Relaxed structures from a DFT study of interstitial O near the interface of amorphous Al2O3 on amorphous SiO2

They can include metastable forms and reference structures, such as a clean host or a free molecule. Learned potentials proposed many of the starting structures, and made any amorphous part.

A periodic cell (Al52O149Si35, charge -2), relaxed in r2SCAN:
236
Lattice="11 0 0 0 11 0 0 0 24.3453" pbc="T T T"
Al 2.517 2.812 0.049
Al 2.296 8.963 0.022
Al 5.355 0.981 0.168
O 0.934 2.036 0.209
O 2.966 6.123 0.232
Si 7.147 7.507 0.178
O 4.134 8.83 0.3
Si 8.893 5.274 0.417
O 2.3 10.636 0.404
O 4.151 2.203 0.495
Al 5.977 4.872 0.531
Al 0.746 0.333 0.727
Al 10.489 2.924 0.8
O 7.634 4.439 1.09
O 6.08 6.622 1.078
O 9.474 1.589 1.163
O 8.09 8.427 1.179
Al 9.863 7.853 1.257
O 2.549 3.602 1.635
O 1.841 8.181 1.559
O 5.236 0.15 1.74
O 9.478 6.148 1.681
Al 2.341 6.488 1.803
Al 4.37 9.639 1.937
O 5.388 4.243 2.037
Al 4.125 3.067 2.165
O 10.862 3.642 2.364
O 0.638 10.957 2.487
Al 8.489 1.401 2.552
O 10.513 8.626 2.625
O 5.702 8.601 2.668
O 1.165 5.629 2.777
Al 5.415 6.806 2.785
Al 7.42 9.204 2.777
O 7.534 10.937 2.82
Al 1.293 9.278 2.915
O 7.048 2.382 3.036
Al 7.134 4.23 2.986
Al 10.291 5.248 3.023
O 3.682 6.599 3.013
Al 1.512 3.801 3.058
O 3.134 9.833 3.165
Al 5.902 0.951 3.273
O 4.419 2.03 3.549
O 8.744 4.487 3.698
O 6.386 5.763 3.818
Al 0.271 1.001 3.854
O 9.585 1.576 3.928
O 1.55 2.185 3.924
O 8.247 8.372 4.014
O 2.946 4.133 4.113
O 10.206 6.355 4.381
Al 10.234 8.104 4.365
Al 3.053 5.834 4.603
O 0.992 8.698 4.559
O 5.479 10.805 4.612
Al 3.775 10.276 4.759
Al 3.155 2.446 4.869
O 0.171 0.098 5.368
Al 9.424 2.527 5.42
Al 9.191 5.288 5.444
O 2.984 0.68 5.473
O 10.773 3.649 5.496
O 4.458 5.75 5.616
Al 6.232 6.042 5.705
O 1.91 6.494 5.672
O 3.513 8.798 5.69
Al 7.91 8.282 5.793
O 7.962 6.458 5.918
O 9.765 8.668 6.011
O 8.329 3.733 6.068
Al 1.778 8.183 6.125
O 7.859 10.13 6.097
Al 6.394 0.076 6.181
O 6.087 7.809 6.263
Al 1.551 0.367 6.433
O 6.425 1.753 6.39
Al 9.632 10.484 6.37
O 3.458 3.115 6.561
O 9.453 1.324 6.699
O 6.08 4.661 6.952
O 10.149 5.649 6.992
Al 4.657 8.554 6.97
Al 7.025 3.193 7.062
Al 4.311 4.685 7.09
Al 10.984 4.125 7.16
O 1.707 9.863 7.184
O 5.441 10.134 7.277
O 1.216 1.636 7.607
O 1.575 4.383 7.787
O 1.617 7.692 7.933
Al 10.463 1.348 8.243
Al 2.535 2.913 8.168
O 3.738 6.056 8.16
O 9.978 10.507 8.157
O 10.104 3.152 8.431
Al 1.851 6.021 8.42
Al 9.672 6.529 8.402
O 3.969 8.864 8.649
Al 2.207 9.178 8.741
O 8.608 7.921 8.774
O 7.268 3.076 8.871
O 4.271 3.675 8.89
Al 5.629 9.754 9.012
O 8.417 5.487 9.114
Al 8.824 9.64 9.2
O 7.268 10.502 9.226
O 0.134 6.199 9.317
Al 8.845 3.798 9.489
Al 7.273 6.728 9.698
Al 5.817 3.581 9.756
O 6.118 8.174 9.849
O 2.082 2.63 9.891
Al 4.128 5.619 9.856
O 2.189 10.628 9.907
O 5.037 0.158 9.998
O 5.92 5.353 9.963
O 10.83 1.081 10.093
O 2.339 5.38 10.117
Al 6.754 0.644 10.568
Al 1.505 1.204 10.726
O 8.343 1.452 10.749
O 1.902 7.947 10.716
O 9.39 9.989 10.812
Al 0.623 6.67 10.913
Al 3.664 10.609 10.882
O 9.597 4.078 11.041
Si 9.617 0.531 11.1
O 5.918 2.487 11.218
Al 1.877 3.944 11.153
O 4.316 6.771 11.32
O 7.576 7.071 11.452
O 10.262 7.504 11.549
Al 5.818 7.907 11.613
O 4.046 9.136 11.744
Si 3.115 7.802 11.771
O 3.431 3.871 11.923
O 2.853 0.691 12.036
O 6.593 10.639 12.016
O 0.982 2.534 12.111
O 1.057 5.402 12.239
Si 8.946 7.229 12.38
Si 9.083 4.335 12.535
O 10.172 0.793 12.607
O 7.505 4.046 12.56
Si 6.361 2.977 12.756
O 9.192 5.816 13.143
Si 10.856 2.126 13.236
O 2.498 7.352 13.206
O 5.98 8.104 13.324
Si 6.322 0.153 13.503
O 9.866 3.345 13.543
Si 3.657 3.737 13.49
O 8.618 8.354 13.492
Si 3.254 0.779 13.637
O 6.842 1.69 13.608
Si 1.727 5.976 13.64
O 5.258 3.759 13.659
O 4.722 0.182 13.818
O 3.161 2.315 14.113
O 2.795 4.904 14.242
Si 7.197 8.595 14.235
O 2.21 10.899 14.507
O 7.043 10.191 14.579
O 0.367 1.709 14.708
O 0.605 6.314 14.739
Si 1.119 0.548 15.524
O 7.249 7.788 15.625
O 0.103 10.451 16.107
Si 10.99 6.474 16.221
O 9.715 5.512 16.508
O 10.493 7.989 16.491
O 1.913 1.19 16.762
Si 6.875 7.812 17.175
O 1.142 6.089 17.276
Si 10.702 9.391 17.258
O 5.408 7.153 17.352
O 8.191 1.142 17.704
O 6.973 9.379 17.685
O 1.603 3.563 17.755
O 3.085 8.034 17.85
Si 8.879 5.516 17.905
O 7.806 6.719 17.923
O 8.271 3.991 18.035
Si 1.859 2.023 18.122
O 9.411 9.884 18.078
Si 1.852 5.066 18.289
O 3.431 5.463 18.274
Si 4.167 6.92 18.327
Si 7.968 10.571 18.255
O 0.807 9.219 18.41
Si 8.067 2.5 18.663
O 3.277 1.901 18.901
Si 2.287 8.932 18.919
O 0.748 1.351 19.124
O 9.864 5.978 19.107
O 3.076 10.316 19.064
O 6.56 2.324 19.259
O 1.19 5.139 19.772
O 7.392 10.858 19.758
Si 3.424 0.634 19.906
O 9.105 2.38 19.922
O 4.615 7.182 19.869
Si 6.411 1.06 20.285
O 2.282 8.132 20.326
O 4.919 0.507 20.394
Si 10.766 5.622 20.408
Si 0.795 1.173 20.759
O 2.344 0.815 21.119
Si 3.587 7.523 21.097
O 9.803 4.586 21.194
Si 9.754 2.998 21.292
O 10.769 0.101 21.36
O 0.318 2.573 21.391
O 0.108 6.713 21.509
O 6.753 1.611 21.729
O 3.304 6.206 21.947
O 4.272 8.685 21.991
O 9.936 8.851 22.124
O 8.965 2.496 22.605
Si 9.972 10.386 22.602
Si 0.083 7.827 22.671
O 8.464 10.949 22.769
Si 7.793 1.413 22.943
O 1.563 8.421 22.913
O 2.625 3.933 23.109
Si 3.472 5.288 23.282
Si 5.026 9.226 23.289
O 5.187 10.791 23.277
O 6.43 8.423 23.446
O 5.058 4.921 23.459
O 8.057 6.349 23.825
O 10.678 10.445 24.036
O 10.571 7.369 24.125
O 9.99 4.308 24.191
O 6.941 1.67 24.275

A periodic cell (Al52O149Si35, charge +1, net moment 1 μB), relaxed in HSE06:
236
Lattice="11 0 0 0 11 0 0 0 24.3453" pbc="T T T"
Al 2.379 8.421 0.04
Al 5.368 1.008 0.126
Al 2.511 2.915 0.127
O 2.879 6.349 0.191
Si 7.13 7.425 0.253
O 4.178 8.729 0.339
O 1.054 1.966 0.369
Si 8.899 5.163 0.419
O 4.09 2.172 0.5
Al 6 4.831 0.586
O 2.351 10.299 0.596
Al 0.85 0.229 0.748
Al 10.526 2.819 0.848
O 7.649 4.36 1.141
O 9.475 1.531 1.191
O 6.073 6.553 1.182
Al 9.85 7.766 1.221
O 8.095 8.316 1.25
O 9.552 6.047 1.649
Al 3.812 10.035 1.587
O 5.128 0.195 1.728
O 1.864 7.997 1.689
O 2.644 3.709 1.753
Al 2.39 6.319 1.92
O 5.439 4.118 2.077
Al 4.175 2.956 2.171
O 10.921 3.558 2.401
O 0.607 10.864 2.499
Al 8.498 1.267 2.551
O 10.516 8.528 2.593
Al 7.412 9.097 2.824
O 7.484 10.839 2.776
Al 5.443 6.774 2.916
Al 1.251 9.195 2.858
Al 7.129 4.11 2.991
Al 10.325 5.154 2.992
O 1.205 5.543 2.961
O 5.815 8.455 2.971
O 7.08 2.272 3.092
Al 5.92 0.861 3.247
Al 1.525 3.688 3.174
O 3.696 6.435 3.166
O 3.061 9.873 3.163
O 4.407 1.985 3.617
O 8.755 4.389 3.682
Al 0.302 0.879 3.906
O 1.639 2 3.883
O 6.364 5.607 3.937
O 9.581 1.349 3.961
O 8.391 8.395 4.083
O 10.162 6.267 4.332
Al 10.192 7.996 4.317
O 2.773 4.06 4.411
O 0.966 8.566 4.505
Al 3.026 5.748 4.736
Al 3.853 10.287 4.663
O 5.536 10.834 4.674
Al 3.137 2.327 4.961
Al 9.11 5.187 5.331
Al 9.391 2.364 5.394
O 10.853 3.301 5.412
O 0.221 10.897 5.445
O 2.972 0.525 5.58
O 3.552 8.809 5.608
O 4.385 5.707 5.812
Al 6.202 5.932 5.76
Al 7.871 8.21 5.779
Al 1.869 8.33 5.946
O 8.358 3.642 6.046
O 7.991 6.387 6.027
O 1.98 6.586 6.08
O 7.956 10.027 6.113
Al 6.487 0.023 6.213
O 6.092 7.726 6.151
O 9.826 8.336 6.178
Al 9.673 10.431 6.426
Al 1.574 0.143 6.56
O 6.536 1.653 6.615
O 9.471 1.23 6.732
O 3.482 2.945 6.661
O 10.267 5.462 6.73
Al 4.721 8.527 6.873
Al 10.933 3.902 7.022
O 6.064 4.569 7.016
Al 7.099 3.155 7.131
Al 4.297 4.518 7.222
O 1.677 9.509 7.337
O 5.588 9.997 7.27
Al 9.807 6.928 7.559
O 1.25 1.424 7.704
O 1.5 4.21 7.671
Al 1.796 5.923 7.761
Al 2.472 2.785 8.226
O 10.097 10.479 8.176
Al 10.491 1.298 8.321
O 3.478 5.806 8.315
O 10.101 3.084 8.381
O 0.45 6.958 8.417
O 8.778 8.114 8.516
O 3.979 8.737 8.515
O 8.7 5.679 8.801
O 7.346 3.262 8.935
O 4.183 3.542 8.95
Al 2.409 9.377 8.992
Al 5.681 9.576 8.994
Al 8.934 9.704 9.226
Al 8.96 4.02 9.349
Al 7.777 7.012 9.406
O 7.297 10.304 9.378
O 6.175 7.821 9.537
O 5.057 0.049 9.795
Al 5.782 3.539 9.755
O 1.885 2.704 9.932
O 2.421 10.82 10.006
Al 3.605 5.205 10.075
O 10.824 1.005 10.177
O 1.677 5.417 10.18
Al 0.631 6.853 10.189
O 5.546 5.166 10.316
O 1.851 8.192 10.275
Al 6.666 0.574 10.563
Al 1.567 1.218 10.815
O 9.519 9.848 10.841
O 8.283 1.192 10.915
O 9.814 4.139 10.883
O 3.94 6.787 11.037
Al 5.746 6.78 10.98
O 5.895 2.368 11.09
O 10.258 7.231 11.136
Al 3.991 10.762 11.144
Si 9.648 0.396 11.202
O 7.689 6.859 11.174
Al 1.42 3.931 11.271
Si 2.888 7.917 11.559
O 3.245 4.115 11.661
O 3.746 9.2 11.835
O 5.872 10.88 12.04
O 3.09 0.913 12.117
O 7.593 4.002 12.133
Si 9.028 7.081 12.136
O 0.924 2.333 12.197
Si 9.175 4.28 12.366
Si 6.412 3.025 12.537
O 0.84 4.92 12.628
O 10.156 0.605 12.723
O 1.966 7.332 12.724
O 5.929 6.926 12.922
O 9.203 5.755 13.023
O 6.076 8.222 13.052
Si 3.676 4.026 13.242
O 5.291 3.96 13.23
O 8.653 8.284 13.183
Si 10.761 1.991 13.315
O 9.696 3.178 13.391
O 6.833 1.815 13.522
Si 6.147 0.351 13.558
Si 1.596 5.962 13.561
Si 3.272 1.085 13.743
O 3.173 2.676 13.999
O 3.037 5.299 14.015
Si 7.409 8.689 14.105
O 4.695 0.484 14.242
O 7.117 10.257 14.265
O 2.163 0.21 14.5
O 0.165 1.747 14.844
O 0.659 6.433 14.767
O 7.257 7.868 15.436
Si 1.072 0.66 15.614
Si 10.985 6.557 16.217
O 0.23 10.418 16.155
O 10.364 8.04 16.442
O 9.771 5.506 16.453
O 1.844 1.35 16.819
Si 6.918 7.892 17.037
O 5.433 7.309 17.237
O 1.146 6.294 17.288
Si 10.712 9.379 17.278
O 7.083 9.461 17.476
O 8.184 1.215 17.655
O 1.709 3.764 17.678
O 7.819 6.757 17.722
Si 8.873 5.537 17.812
O 3.231 8.32 17.898
O 8.222 4.039 17.972
Si 1.883 2.243 18.141
O 9.468 9.997 18.079
O 3.445 5.69 18.233
Si 8.006 10.642 18.183
Si 1.884 5.254 18.258
Si 4.236 7.109 18.286
O 0.761 9.025 18.428
Si 8.036 2.558 18.628
O 3.314 2.035 18.866
O 9.82 6.04 19.019
Si 2.254 9.013 18.976
O 0.764 1.716 19.206
O 2.703 10.523 19.202
O 6.546 2.338 19.252
O 1.18 5.253 19.723
O 7.358 10.851 19.658
O 4.739 7.253 19.832
Si 3.361 0.797 19.912
O 9.081 2.469 19.88
O 4.868 0.441 20.226
Si 6.356 1.022 20.199
Si 10.737 5.731 20.316
O 2.379 8.138 20.33
Si 0.814 1.378 20.808
O 9.798 4.704 21.123
Si 3.695 7.528 21.053
O 2.396 1.182 21.177
O 10.953 0.104 21.265
Si 9.629 3.136 21.265
O 0.038 6.85 21.396
O 0.121 2.596 21.598
O 6.608 1.446 21.706
O 3.391 6.211 21.919
O 4.342 8.637 22.027
O 9.918 8.97 22.12
O 8.622 2.821 22.482
Si 10.09 10.513 22.519
Si 0.025 7.89 22.614
O 8.648 0.212 22.693
Si 7.731 1.523 22.848
O 1.529 8.389 22.914
O 2.508 4.076 23.238
Si 3.439 5.375 23.298
Si 5.06 9.164 23.34
O 5.13 10.735 23.362
O 6.469 8.381 23.523
O 4.968 4.925 23.603
O 8.008 6.243 23.887
O 10.818 10.542 23.94
O 10.507 7.376 24.055
O 6.916 1.712 24.224
O 10.011 4.187 24.236

A periodic cell (Al52O149Si35), relaxed in HSE06:
236
Lattice="11 0 0 0 11 0 0 0 24.3453" pbc="T T T"
Al 2.396 8.436 0.038
Al 5.382 1.006 0.114
Al 2.511 2.901 0.123
O 2.904 6.347 0.21
Si 7.145 7.414 0.259
O 4.196 8.733 0.343
O 1.049 1.955 0.356
Si 8.904 5.152 0.415
O 4.085 2.145 0.482
Al 6.01 4.818 0.584
O 2.376 10.317 0.565
Al 0.865 0.221 0.759
Al 10.527 2.809 0.852
O 7.659 4.345 1.138
O 9.472 1.523 1.2
O 6.088 6.538 1.186
Al 9.878 7.752 1.233
O 8.125 8.308 1.241
O 9.551 6.036 1.646
Al 3.83 10.054 1.572
O 5.161 0.203 1.724
O 2.657 3.674 1.748
O 1.923 8.03 1.702
Al 2.42 6.348 1.942
O 5.451 4.076 2.058
Al 4.185 2.922 2.159
O 10.93 3.543 2.403
O 0.627 10.866 2.512
Al 8.521 1.26 2.577
O 10.583 8.493 2.599
Al 7.453 9.088 2.823
O 7.509 10.83 2.789
O 1.195 5.545 2.889
Al 5.464 6.781 2.927
O 5.854 8.457 2.936
Al 1.292 9.2 2.894
Al 7.145 4.091 2.986
Al 10.327 5.142 2.985
O 7.097 2.259 3.102
O 3.073 9.938 3.141
Al 1.545 3.717 3.16
O 3.716 6.451 3.204
Al 5.945 0.849 3.262
O 4.413 1.97 3.618
O 8.765 4.384 3.684
Al 0.327 0.889 3.918
O 1.643 2.038 3.897
O 6.367 5.566 3.91
O 9.604 1.346 3.979
O 8.469 8.387 4.052
O 10.206 6.235 4.344
Al 10.265 7.966 4.334
O 2.807 4.106 4.39
O 1.019 8.555 4.545
Al 3.853 10.344 4.648
O 5.554 10.838 4.7
Al 3.089 5.769 4.813
Al 3.141 2.362 4.961
Al 9.407 2.338 5.43
O 10.836 3.325 5.432
Al 9.169 5.134 5.356
O 3.567 8.825 5.492
O 0.252 10.908 5.453
O 2.982 0.562 5.582
Al 6.275 5.886 5.721
Al 7.957 8.182 5.739
O 4.438 5.799 5.907
O 6.19 7.717 5.87
O 8.044 6.351 6.028
Al 1.936 8.336 6.013
O 8.35 3.594 6.057
O 2.022 6.581 6.137
O 7.98 9.996 6.13
O 9.859 8.327 6.181
Al 6.482 10.947 6.273
Al 9.706 10.406 6.45
Al 1.594 0.19 6.578
O 3.46 2.99 6.627
Al 4.803 8.364 6.629
O 6.566 1.567 6.722
O 9.502 1.205 6.758
O 10.296 5.457 6.755
O 6.108 4.52 6.944
Al 10.954 3.9 7.057
Al 7.11 3.101 7.186
Al 4.371 4.449 7.282
O 5.553 9.824 7.255
O 1.71 9.567 7.361
Al 9.807 6.896 7.615
O 1.269 1.459 7.732
O 1.496 4.211 7.718
Al 1.847 5.917 7.844
O 3.786 7.932 8.035
O 10.145 10.464 8.2
Al 10.507 1.31 8.35
Al 2.54 2.824 8.277
O 10.082 3.091 8.394
O 3.487 5.564 8.431
O 0.468 6.971 8.452
O 8.764 8.124 8.525
O 8.715 5.707 8.777
O 4.358 3.324 8.859
O 3.905 9.046 8.939
O 7.342 3.328 8.985
Al 5.713 9.624 9.014
Al 2.196 9.514 9.102
Al 8.925 9.721 9.228
O 7.311 10.401 9.322
Al 8.96 4.053 9.368
Al 7.745 7.015 9.42
O 6.197 7.906 9.592
O 5.051 0.139 9.735
Al 5.78 3.616 9.842
O 1.899 2.805 9.973
O 2.351 10.962 10.029
O 10.804 1.068 10.194
Al 3.624 5.391 10.243
Al 0.611 6.915 10.238
O 1.694 5.52 10.259
O 5.494 5.26 10.421
O 1.768 8.288 10.358
Al 6.639 0.66 10.538
O 9.514 9.891 10.834
O 8.262 1.229 10.936
Al 1.543 1.329 10.859
O 9.758 4.161 10.922
O 5.898 2.41 11.143
O 7.71 6.723 11.146
O 3.945 6.966 11.098
Al 3.99 10.876 11.123
Si 9.627 0.435 11.212
Al 5.807 6.977 11.202
O 10.228 7.257 11.158
Al 1.448 4.007 11.317
Si 2.859 8.056 11.638
O 3.269 4.2 11.72
O 3.58 9.405 11.932
O 5.773 10.931 11.964
O 3.087 1.063 12.084
Si 8.988 7.074 12.149
O 0.896 2.401 12.231
O 7.559 3.995 12.262
Si 9.139 4.299 12.414
Si 6.405 2.975 12.627
O 10.153 0.64 12.726
O 0.864 4.967 12.676
O 1.962 7.395 12.783
O 5.959 7.784 12.766
O 9.219 5.767 13.06
O 8.517 8.261 13.127
Si 10.738 2.021 13.344
O 5.275 3.882 13.348
Si 3.673 4.058 13.314
O 9.686 3.209 13.44
Si 6.054 0.263 13.523
O 6.825 1.704 13.539
Si 1.62 6.016 13.598
Si 3.217 1.148 13.717
Si 7.024 8.422 13.787
O 3.079 2.728 14.041
O 3.056 5.352 14.07
O 6.842 10.02 14.132
O 4.622 0.535 14.215
O 2.096 0.243 14.43
O 0.674 6.47 14.798
O 0.107 1.745 14.88
O 6.989 7.723 15.242
Si 1.046 0.65 15.594
Si 10.975 6.553 16.227
O 0.252 10.386 16.157
O 9.799 5.458 16.445
O 10.33 8.018 16.467
O 1.841 1.338 16.792
Si 6.848 7.847 16.839
O 1.132 6.302 17.31
O 5.386 7.295 17.25
O 7.093 9.421 17.284
Si 10.686 9.367 17.273
O 7.786 6.736 17.546
O 8.137 1.2 17.578
O 1.697 3.757 17.677
Si 8.831 5.534 17.749
O 8.185 4.028 17.931
O 3.193 8.317 17.923
O 9.439 10.01 18.047
Si 1.871 2.229 18.113
Si 7.952 10.602 18.053
Si 1.851 5.247 18.268
O 3.41 5.688 18.287
Si 4.208 7.109 18.301
O 0.716 9.02 18.453
Si 8.005 2.534 18.563
O 3.302 2.018 18.84
O 9.731 6.072 18.992
Si 2.211 9.005 18.995
O 0.755 1.693 19.182
O 6.524 2.305 19.211
O 2.654 10.515 19.235
O 7.268 10.78 19.521
O 1.097 5.234 19.71
O 9.057 2.444 19.816
O 4.717 7.261 19.847
Si 3.334 0.798 19.904
Si 6.337 0.97 20.129
O 4.835 0.432 20.223
Si 10.657 5.741 20.28
O 2.349 8.132 20.353
Si 0.803 1.397 20.791
O 9.707 4.707 21.069
Si 3.674 7.527 21.065
O 2.385 1.224 21.17
Si 9.589 3.133 21.196
O 10.969 0.125 21.301
O 10.988 6.829 21.39
O 0.094 2.633 21.535
O 6.652 1.348 21.635
O 3.382 6.208 21.932
O 4.329 8.632 22.043
O 9.937 8.971 22.121
O 8.602 2.808 22.424
Si 10.11 10.507 22.543
Si 0.022 7.867 22.611
O 8.671 0.203 22.729
Si 7.732 1.503 22.804
O 1.53 8.353 22.921
O 2.509 4.076 23.248
Si 3.443 5.373 23.312
Si 5.075 9.154 23.341
O 5.157 10.723 23.359
O 6.48 8.364 23.524
O 4.975 4.918 23.601
O 8.01 6.227 23.883
O 10.829 10.508 23.97
O 10.505 7.356 24.054
O 6.903 1.739 24.164
O 10.006 4.166 24.227

A periodic cell (Al52O149Si35), relaxed in HSE06:
236
Lattice="11 0 0 0 11 0 0 0 24.3453" pbc="T T T"
Al 2.358 8.463 0.038
Al 5.359 1.026 0.107
Al 2.484 2.912 0.105
O 2.871 6.359 0.201
O 1.016 1.974 0.349
Si 7.107 7.447 0.268
O 4.157 8.761 0.337
Si 8.867 5.182 0.424
O 4.069 2.177 0.475
Al 5.972 4.853 0.591
O 2.332 10.336 0.579
Al 0.813 0.24 0.756
Al 10.49 2.827 0.845
O 7.619 4.376 1.141
O 9.457 1.524 1.197
O 6.044 6.572 1.189
Al 9.831 7.782 1.24
O 8.076 8.332 1.263
Al 3.788 10.069 1.581
O 5.123 0.209 1.707
O 2.617 3.705 1.72
O 9.513 6.066 1.654
O 1.847 8.03 1.681
Al 2.369 6.353 1.923
O 5.41 4.13 2.073
Al 4.148 2.965 2.15
O 10.878 3.558 2.401
O 0.585 10.863 2.504
Al 8.491 1.273 2.572
O 10.504 8.524 2.62
O 7.477 10.843 2.788
O 1.155 5.552 2.885
Al 5.415 6.788 2.932
Al 7.401 9.098 2.86
Al 1.235 9.198 2.88
Al 7.107 4.123 2.997
Al 10.294 5.166 2.984
O 5.8 8.464 2.982
O 7.065 2.283 3.071
Al 1.499 3.708 3.131
Al 5.903 0.876 3.234
O 3.663 6.461 3.187
O 3.044 9.888 3.154
O 4.384 1.99 3.589
O 8.729 4.419 3.686
O 1.623 2.014 3.831
Al 0.296 0.883 3.917
O 6.333 5.613 3.938
O 9.574 1.354 3.976
O 8.377 8.359 4.098
O 2.75 4.089 4.353
O 10.184 6.251 4.354
Al 10.19 7.984 4.351
O 0.978 8.542 4.519
O 5.521 10.834 4.642
Al 3.84 10.289 4.657
Al 3.034 5.749 4.775
Al 3.097 2.34 4.918
Al 9.121 5.181 5.35
O 0.223 10.888 5.446
Al 9.418 2.313 5.453
O 10.891 3.228 5.468
O 2.947 0.529 5.552
O 3.558 8.805 5.597
O 4.387 5.695 5.841
Al 6.199 5.927 5.77
Al 7.894 8.191 5.821
O 7.986 6.362 6.029
Al 1.878 8.32 5.971
O 8.415 3.627 6.062
O 1.989 6.578 6.133
O 7.96 10.017 6.094
Al 6.512 0.03 6.157
O 6.103 7.721 6.184
O 9.824 8.345 6.189
O 6.577 1.674 6.481
Al 9.684 10.365 6.463
Al 1.573 0.138 6.566
O 3.407 2.971 6.577
O 9.477 1.171 6.774
O 10.273 5.445 6.759
Al 4.739 8.562 6.867
O 6.081 4.536 6.98
Al 7.126 3.139 7.106
Al 10.925 3.874 7.065
Al 4.314 4.452 7.227
O 5.58 10.055 7.225
O 1.693 9.506 7.347
O 1.258 1.4 7.728
O 1.481 4.192 7.729
Al 9.753 6.834 7.695
Al 1.793 5.897 7.82
Al 2.491 2.761 8.223
O 10.115 10.412 8.21
Al 10.495 1.248 8.354
O 10.089 3.042 8.411
O 3.484 5.716 8.364
O 0.437 6.931 8.498
O 8.676 8.057 8.516
O 4.008 8.758 8.48
O 4.243 3.289 8.785
O 8.706 5.661 8.843
O 7.355 3.184 8.91
Al 2.464 9.392 9
Al 5.738 9.695 8.956
Al 8.914 9.642 9.252
O 7.361 10.457 9.281
Al 8.955 3.989 9.387
Al 7.651 6.937 9.507
Al 5.742 3.309 9.661
O 6.201 8.101 9.668
O 5.104 0.159 9.751
O 1.921 2.732 9.947
O 5.439 5.014 9.984
O 2.471 10.845 9.985
O 10.869 0.983 10.193
Al 3.621 5.395 10.182
O 1.755 5.479 10.245
Al 0.715 6.912 10.265
O 2.005 8.176 10.289
Al 6.74 0.607 10.562
O 6.477 5.763 10.58
Al 1.608 1.235 10.816
O 8.339 1.241 10.944
O 9.854 4.168 10.89
O 9.499 9.863 10.864
O 5.938 2.352 11.116
Al 4.066 10.824 11.118
Si 9.679 0.404 11.223
O 4.157 6.847 11.161
O 7.969 7.333 11.186
Al 1.492 3.947 11.293
Al 5.981 7.396 11.346
O 10.536 7.367 11.377
Si 3.025 7.949 11.61
O 3.328 4.165 11.663
O 3.82 9.276 11.829
O 5.897 10.884 11.989
O 3.119 0.954 12.08
O 0.971 2.356 12.204
O 7.669 3.94 12.187
Si 9.197 7.269 12.243
Si 9.222 4.34 12.376
Si 6.476 2.988 12.571
O 10.194 0.645 12.736
O 0.935 4.944 12.652
O 2.11 7.357 12.774
O 9.216 5.822 12.98
O 6.141 7.975 12.959
O 5.358 3.94 13.247
Si 10.8 2.035 13.322
Si 3.75 4.043 13.254
O 9.792 3.264 13.414
O 8.777 8.337 13.387
Si 6.156 0.276 13.543
O 6.853 1.749 13.534
Si 1.69 5.986 13.583
Si 3.291 1.1 13.709
O 3.209 2.69 13.98
Si 7.258 8.548 13.96
O 3.116 5.301 14.05
O 4.691 0.469 14.196
O 7.047 10.154 14.243
O 2.161 0.231 14.448
O 0.736 6.449 14.781
O 0.188 1.776 14.857
O 7.14 7.817 15.386
Si 1.095 0.667 15.588
O 0.263 10.427 16.145
Si 0.02 6.559 16.211
O 9.809 5.503 16.439
O 10.403 8.037 16.442
O 1.897 1.342 16.789
Si 6.895 7.872 16.965
O 1.156 6.282 17.31
O 5.429 7.268 17.28
Si 10.718 9.391 17.255
O 7.069 9.441 17.444
O 8.171 1.211 17.613
O 1.681 3.742 17.7
O 7.831 6.76 17.669
Si 8.879 5.546 17.775
O 8.235 4.038 17.937
O 3.202 8.263 17.897
O 9.46 10.005 18.036
Si 1.888 2.215 18.123
Si 7.987 10.627 18.126
Si 1.873 5.231 18.279
O 3.439 5.649 18.279
Si 4.227 7.074 18.304
O 0.752 9.064 18.433
Si 8.038 2.554 18.582
O 3.31 2.033 18.873
O 9.805 6.041 19.011
Si 2.25 9.002 18.96
O 0.768 1.635 19.165
O 6.548 2.343 19.215
O 2.76 10.497 19.16
O 7.351 10.851 19.612
O 1.155 5.239 19.739
O 9.081 2.458 19.842
Si 3.368 0.778 19.896
O 4.712 7.25 19.854
O 4.877 0.457 20.233
Si 6.367 1.028 20.163
Si 10.708 5.723 20.312
O 2.352 8.155 20.337
Si 0.808 1.354 20.776
O 9.755 4.694 21.11
Si 3.664 7.539 21.062
O 2.382 1.126 21.158
Si 9.642 3.119 21.223
O 10.905 0.13 21.286
O 0.012 6.823 21.416
O 0.161 2.629 21.513
O 6.639 1.464 21.663
O 3.357 6.226 21.93
O 4.315 8.649 22.034
O 9.912 8.96 22.108
O 8.694 2.751 22.471
Si 10.06 10.498 22.531
Si 0.007 7.88 22.619
O 8.598 0.152 22.721
Si 7.734 1.504 22.831
O 1.51 8.387 22.914
O 2.488 4.086 23.228
Si 3.416 5.387 23.305
Si 5.043 9.184 23.337
O 5.125 10.754 23.339
O 6.449 8.399 23.532
O 4.948 4.937 23.6
O 7.979 6.263 23.893
O 10.792 10.527 23.95
O 10.485 7.392 24.069
O 6.901 1.735 24.19
O 9.973 4.201 24.239
